Simulation summary

compound  space group  theory  net spin moment [Bohr magnetons per atom]
Ac2FeCrO6  R-3  r2SCANh  0.20
Sr2CoO3Cl  Pmmn  r2SCAN+rVV10  0.00
CsPdI3  Pm-3m  r2SCAN+rVV10  0.00
rock-salt SrO  Fm-3m  PBE0  0.00
KHgBi  P-6m2  DFT (LDA)  0.00
BaLaScO4  Cmcm  DFT-PBE  0.00
KPd3O6  C2221  DFT-PBE  0.01
TaWC  P4/mmm  DFT-PBE  0.00